Computed values

MS2 predicts that Mg3CdSe2Te2 [No. 47] has a theoretical electronic band gap of 0.41 eV.
GW (G0W0 from PBEsol) gives Ga2AlSb3 [P3m1] a theoretical electronic band gap of 0.84 eV.
GGA-PBE gives SiGeO4 [No. 14] (under biaxial strain of +0.75% in the (001) plane) a theoretical electronic band gap of 2.55 eV.
r²SCAN predicts that HfTi2 [C2/m] has a theoretical electronic band gap of 0.00 eV.